Calculated properties

Cs2PbZn2S4 [C2/m]; DFT-HSE06; calculated smallest valence-to-conduction band separation at the same k-point 2.60 eV; calculated fundamental gap including spin–orbit effects 2.11 eV; calculated minimum direct band gap with spin-orbit coupling 2.39 eV